Calculated properties

formula; space group; system; method; remark; result
HfO2(001) (monoclinic, fluorinated, bridging F: 7.6 nm⁻²); -; "F atom (in ClF2; bonded to Cl; F-Cl 1.65 Å) of reacted ClF3 (split into ClF2 (on O) and F (on Hf)), adsorbed at an areal density of 0.95/nm²"; r2SCAN ΔSCF on r2SCAN+rVV10 geometries; "not checked against measurements; one of several forms of this termination; the surface is metastable, as it has a lower form; other products may be lower"; initial-state part of the F 1s BE shift, referenced to F bonded to Cl in gaseous ClF3, mean over 3 such atoms 1.16 eV
InGaZnO4; P2/m; F–Li complex (F_{i}–Li_{Zn}), cation-ordered cell, M = 4 μB at charge +2, M = 3 μB at charge +1; HISS; "the same atoms are lower as another defect; such values missed their lab check"; "vertical emission energy for recombination of a conduction band electron with the defect in charge state +2 1.91 eV; Franck-Condon photoionization energy for hole release from charge +2 2.13 eV"
gaseous RuOCl; -; name: chlorooxoruthenium; G0W0@ωB97X-D3(BJ)//ωB97X-D3(BJ); "not checked against measurements; a ground state's spin is unsure"; "negative of the energy of occupied level 13 relative to vacuum, counted from the highest, degenerate levels grouped 14.1 eV; negative of the energy of occupied level 14 relative to vacuum, counted from the highest, degenerate levels grouped 14.9 eV; negative of the energy of occupied level 15 relative to vacuum, counted from the highest, degenerate levels grouped 15.2 eV; negative of the energy of occupied level 16 relative to vacuum, counted from the highest, degenerate levels grouped 24.4 eV; negative of the energy of occupied level 17 relative to vacuum, counted from the highest, degenerate levels grouped 28.1 eV; negative of the energy of occupied level 18 relative to vacuum, counted from the highest, degenerate levels grouped 29.5 eV"
(101) surface of α-cristobalite SiO2 with 4.9 Q³ silanols per nm²; -; "reaction In-O-H* + Sn(NMe2)4 → In-O-Sn(NMe2)3* + HNMe2 (next cycle's ligand exchange; following O-H* + InMe3 → O-InMe2* + CH4 and then O-InMe2* + H2O → O-InMe(OH)* + CH4 and then O-InMe(OH)* + H2O → O-In(OH)2* + CH4; the grafted In is bonded to one O and one OH of the surface), A_cell = 1.63 nm²"; r2SCAN+rVV10; the starting surface has a lower form; equilibrium length of the product's newly created Sn-O bond 1.96 angstrom
NiSi; Pnma; MnP prototype, b < a < c setting, uniaxial deformation normal to the (010) plane, in-plane lattice fixed; r²SCAN; -; "length of the most stretched Si–Si bond at 0% tensile strain 2.646 angstrom; length of the most stretched Si–Si bond at 1.2% tensile strain 2.666 angstrom; length of the most stretched Si–Si bond at 3% tensile strain 2.696 angstrom; length of the most stretched Si–Si bond at 6% tensile strain 2.750 angstrom; length of the most stretched Si–Si bond at 9% tensile strain 2.808 angstrom; length of the most stretched Si–Si bond at 12% tensile strain 2.864 angstrom"
ZrSiO4; I41/amd; Al on Si's site next to a vacancy of O, charge 0, spin 1/2, about Cs symmetry, nucleus: Si with 4 O at 1.63 to 1.65 Å, 5.51 Å from the atom with the most spin; r2SCAN on HSE06 geometries; the isotropic part lacks core polarization; "²⁹Si isotropic hf coupling (Axx + Ayy + Azz)/3 -16.7 MHz; b(²⁹Si) (A∥ = a + 2b) -0.64 MHz"
beta-Ga2O3; C2/m; O–S complex (O_{i}–S_{O}), 0 charge state, 3-fold coordinated O site, Cs symmetry; RPBE at r2SCAN's lattice; -; length of the defect's O-S bond 1.560 angstrom
Hf(OtBu)4 adsorbed on Si0.5Ge0.5(100)-(2×1), with one H on each dimer atom; -; intact molecule, surface coverage 0.41 nm^-2; r2SCAN+rVV10; one random arrangement of the alloy; "shortest adsorbate-surface Hf(ads)···H(surf) contact (non-bonded) 3.57 angstrom; maximum adsorption-induced Hf–O bond length change 0.038 angstrom; maximum adsorption-induced C–O bond length change 0.018 angstrom"
V_O near the amorphous-Al2O3/SnO(001) interface; -; distance from interface 1 into the SnO: 2.7 Å; r2SCAN+rVV10; "one site in one model; one charge is only metastable; includes a wider rearrangement of the stack; the same calculation in HSE06 missed its lab check"; (+1/0) charge transition level above the VBM of SnO 0.63 eV
theta-Al2O3; C2/m; F on O's site next to Mg on Al's site, charge +1, spin 1/2, on the O site with 3 Al at a mean 1.83 Å and the Al site with 6 O at a mean 1.93 Å, about C1 symmetry, nucleus: Al with 4 O at 1.73 to 1.83 Å, 1.83 Å from the atom with the most spin; r2SCAN on HSE06 geometries; HSE06, which gave the structure, may spread the hole too far; "e²qQ/h of ²⁷Al 8.90 MHz; integrated spin magnetization in the atom's Voronoi volume -0.004 electrons"
a-InZnO (In:Zn = 1:5); -; "O atom (of a hydroxyl; neighbours Zn at 1.99 Å (which has 4 O), Zn at 2.04 Å (4 O), Zn at 2.07 Å (5 O); H at 0.999 Å; 1.0 Å from the defect) at interstitial H (charge +1; as a hydroxyl; nearest metals Zn at 2.3 Å, Zn at 2.4 Å, Zn at 2.6 Å, Zn at 2.7 Å and Zn at 2.8 Å)"; r2SCAN with a full core hole; "such values missed their lab check; a learned potential made the glass; includes a lasting rearrangement of the glass"; "E_onset(with defect) − E_onset(without defect) for the same atom's O K-edge absorption 1.50 eV; defect-induced shift of the same atom's O K-edge absorption centroid 1.14 eV"
galena (PbS); -; Ru-for-Pb substitution (Ru_{Pb}); r2SCAN+rVV10; the spin is unsure; μ_Ru in the PAW sphere at defect charge state q = +1 0.72 μ_B
pristine Ir(111); -; recoil ejection of Ir from the surface, momentum imparted at polar angle 25° from the outward normal, azimuth random among open directions, to the outermost Ir (9 Ir–Ir bonds to the surface), cell area 0.76 nm², T = 0 K; PBEsol on r2SCAN geometries; the same calculation in r2SCAN missed its lab check on differences between elements' cohesive energies; unrelaxed binding energy of Ir (cost of removal as a neutral atom, all atoms fixed) 10.39 eV
bare 4H-SiC(11-20); -; O atom (bonded to C, and to Si of the surface) of intact adsorbed acetylacetone (enol), coverage 0.93 per nm²; r2SCAN ΔSCF on r2SCAN+rVV10 geometries; "not checked against measurements; at best metastable, as a reacted form is lower"; "shift in oxygen 1s binding energy from that of oxygen bonded to carbon in acetylacetone vapor -0.71 eV; initial-state part of the O 1s shift (relative to O bonded to C in gaseous Hacac) 0.85 eV; screening (final-state) part of the O 1s binding-energy shift vs. O bonded to C in gas-phase acetylacetone -1.56 eV"
the reaction Ta(CH3)2(NH2)Cl2* → Ta(CH3)2(NH)Cl2* + H* on N-terminated ε-TaN(10-11); -; -; r2SCAN+rVV10//rev-vdW-DF2; "this method puts whole depositions too far uphill; a bond is so stretched that an adsorbate may be little more than its pieces"; reaction energy for separately adsorbed reactants and products -0.92 eV
Pd2Si; P-62m; Mg-for-Pd substitution (Mg_{Pd}), most stable of the symmetry-inequivalent sites, chemical-potential limits from the pure elements or the onset of spontaneous vacancies, other compounds neglected; r²SCAN; not checked against measurements; "solution energy of Mg under Pd-rich conditions, relative to bulk Mg 0.06 eV; solution energy of Mg under Si-rich conditions, relative to bulk Mg -0.98 eV"
the reaction IrF6* → IrF5* + F* on Si-terminated IrSi(011) (axes b < a < c) precovered with 19.1 Ir per nm²; -; 1.57 nm² cell; RPBE//rev-vdW-DF2; "the surface itself rearranges; the top lies below the separated reactants or products"; "intrinsic activation energy of the surface step, from the adsorbed reactant -0.39 eV; Ea,app (from the gas-phase reactant) -1.36 eV"
gas-phase abstraction WH2Cp2 + O → WHCp2 + OH; -; -; transition-state theory with Eckart tunneling on PBE0-D3(BJ)//ωB97X-D3(BJ); "not checked against measurements; in ωB97M-V at 300 °C it's limited by collisions, so only an upper bound; the pair may lose H2 instead; overstated, as the saddle lies below the reactants; the pair may be trapped as a complex; strong spin-orbit coupling is left out"; "log₁₀ of the second-order rate constant (cm³ molecule⁻¹ s⁻¹) in the infinite-pressure limit at 100 °C -9.2; log₁₀ of the second-order rate constant (cm³ molecule⁻¹ s⁻¹) in the infinite-pressure limit at 200 °C -9.2; log₁₀ of the second-order rate constant (cm³ molecule⁻¹ s⁻¹) in the infinite-pressure limit at 300 °C -9.2; log₁₀ of the second-order rate constant (cm³ molecule⁻¹ s⁻¹) in the infinite-pressure limit at 400 °C -9.1"
amorphous multicomponent oxide with In, Ga and Zn cations in a mole ratio of 10:1:1; -; O atom (bonded to 3 In and 1 Zn at 1.98 to 2.25 Å), sample 5, generated by quenching, no defect introduced; LAK on r2SCAN geometries; "such values missed their lab check; a learned potential made the glass"; electric quadrupole coupling constant C_Q of the O-17 nucleus -2.48 MHz
mono-H-terminated Si(111), one H per top-layer Si; -; "etch step (*Si)2SiI2 + I(g) → (*Si)SiI3 + *Si• (I• breaking the Si-Si back bond; once the site has reacted with 1 HI), 1.15 nm² slab cell"; r2SCAN+rVV10; "this method missed its lab check on barriers; a barrierless path may exist; a lower path may exist; its electronic state is in doubt; semilocal DFT tends to lower or remove radicals' barriers; the path was followed in a higher electronic state; without the halogen atom's spin-orbit coupling"; transition-state energy relative to the separated reactants 0.09 eV
ordered Mg0.5Zn0.5Se; P-4m2; Bi-for-Se substitution (Bi_{Se}), ordered phase of the alloy; r2SCAN+rVV10 with HSE06 band edges; "spin-orbit coupling matters here, and is left out; the host's gap may be too narrow; this method missed its lab check"; "(+/0) donor level above the valence band 1.00 eV; (+/0) donor level below the conduction band 1.94 eV; (0/−) acceptor level above the valence band 1.83 eV; (0/−) acceptor level below the conduction band 1.11 eV"
BP; F-43m; under (111)[1-10] shear, all other stress components relaxed; r²SCAN; this method missed its lab check; "ideal shear strength (ISS) taken as the first peak in true stress 30.5 GPa; normalized ideal shear strength τ_max/G 0.192"
a-InGaO (In:Ga = 1:5); -; "O atom (bonded to 1 In and 2 Ga; 2.99 Å from the defect) at an O vacancy (charge +2; the missing O was bonded to 2 Ga; nearest metals Ga at 2.7 Å, Ga at 2.7 Å, Ga at 2.9 Å, Ga at 2.9 Å and Ga at 3.4 Å)"; r²SCAN; "such values missed their lab check; a learned potential made the glass; includes a lasting rearrangement of the glass"; "electric quadrupole coupling constant C_Q of the O-17 nucleus 4.00 MHz; EFG asymmetry parameter η 0.51"
O vacancy near the interface of a ZrO2 and SiO2 bilayer on Si(001), ZrO2 outermost; -; 1.7 Å into a-SiO2 from interface 3, where SiO2 meets ZrO2 (second interface), site with 2 bonds to Si; HISS; "one site in one model; includes a wider rearrangement of the stack; not converged with the cell's size; the same calculation in HSE06 missed its lab check"; (+2/0) charge transition level above the Si VBM 0.33 eV
gaseous AlF3(NCMe); -; name: (acetonitrile)trifluoroaluminium; G0W0@ωB97X-D3(BJ)//ωB97X-D3(BJ); not checked against measurements; "negative of the energy of occupied level 2 relative to vacuum, counted from the highest, degenerate levels grouped 13.9 eV; negative of the energy of occupied level 3 relative to vacuum, counted from the highest, degenerate levels grouped 14.3 eV; negative of the energy of occupied level 4 relative to vacuum, counted from the highest, degenerate levels grouped 15.0 eV; negative of the energy of occupied level 5 relative to vacuum, counted from the highest, degenerate levels grouped 15.3 eV; negative of the energy of occupied level 6 relative to vacuum, counted from the highest, degenerate levels grouped 16.1 eV; negative of the energy of occupied level 7 relative to vacuum, counted from the highest, degenerate levels grouped 17.9 eV"
rutile TiO2; P42/mnm; Tc on Ti's site, charge 0, spin 3/2, about D2h symmetry, nucleus: Tc with 6 O at 1.99 to 2.00 Å, part of the defect and with the most spin; r2SCAN on HSE06 geometries; "transition-metal guests' couplings missed their lab check; the orbital term is left out, and may be large"; "a_iso for technetium-99 -320 MHz; ⁹⁹Tc dipolar hyperfine constant b (A∥ = a + 2b) 2.72 MHz"
TaP; I41md; free-standing 1.14 nm thick (001) film, 8 atomic layers, unlike faces with the top one Ta-terminated, with 9 Cl atoms/nm² adsorbed in an ordered layer on the top face; r²SCAN; this method missed its lab check on elements' work functions; (Φ_top + Φ_bottom)/2 5.33 eV
a-Ta2O5; -; reaction Ta-O + H2S → Ta-SH + H-O of one molecule with one Ta-O bond, local geometry of one site selected for a low transition state: Ta–O 1.84 Å, Ta–O–Ta 141°, 6 O nearest neighbours at the attacked Ta, 2 Ta at the leaving O; rev-vdW-DF2 on r2SCAN+rVV10 geometries; "not checked against measurements; a learned potential made the glass; other bonds change too; the search is unsure in glasses with a metal"; E(pre-reaction complex) − E(empty glass) − E(free molecule) 0.11 eV
surface decomposition of Pt(CH3)* to Pt* + CH3* over Pt(111); -; -; harmonic transition-state theory on optB88-vdW//rev-vdW-DF2; "the same calculation in rev-vdW-DF2 missed its lab check on barriers; the barrier may be far too high, as the top wasn't joined to the reactant; no saddle, as the path falls straight to the products"; "log10 of the forward rate constant in s⁻¹ at 200 °C 5.6; log10 of the forward rate constant in s⁻¹ at 300 °C 6.8; log10 of the forward rate constant in s⁻¹ at 400 °C 7.5; log10 of the backward rate constant in site⁻¹ s⁻¹ at 300 °C and unit coverages 8.7"
the reaction Co(acac)2* → Co(CH3C(O)CHC(CH2)O)(acac)* + H* on Si-terminated CoSi2(111) precovered with 16.1 Si per nm²; -; 1.49 nm² cell, acac: acetylacetonate; rev-vdW-DF2; -; "carbon-hydrogen distance in the activated complex (bond being broken) 1.71 angstrom; imaginary frequency of the transition state (magnitude, rigid slab) 669 cm-1; net Bader charge of the adsorbate at the transition state -1.05 e; ZPE correction to Ea,fwd -0.12 eV"
HfZrO4; Pc; W on Hf's site next to interstitial H, polar orthorhombic phase, Hf and Zr in alternate (001) planes, charge -2, spin 1/2, about C1 symmetry, nucleus: H with 1 W at 1.71 Å, 1 Zr at 2.16 Å and 1 Hf at 2.21 Å, part of the defect, 1.71 Å from the atom with the most spin; PBEsol on HSE06 geometries; -; "isotropic hyperfine constant a of the ¹H nucleus -23.0 MHz; ¹H anisotropic hyperfine constant b (A∥ = a + 2b) 8.96 MHz; integrated spin magnetization in the atom's Voronoi volume 0.034 electrons"
Si(OH)3-CF3 cluster (modelling a low-k film, as deposited or after a plasma) undergoing Si-C bond cleavage by HF2⁻ in water; -; extra explicit waters: 3, etchant: 1 M, mechanism: associative; ωB97M-V/SMD//B3LYP-D4; "this method missed its lab check; the change with temperature is unreliable"; "effective activation Gibbs energy at 80 °C (maximum rise above the lowest preceding minimum, reactants included) 65.8 kJ/mol; common logarithm of the transition-state theory (TST) rate per bond per second in 1 molar etchant at 80 °C 3.1"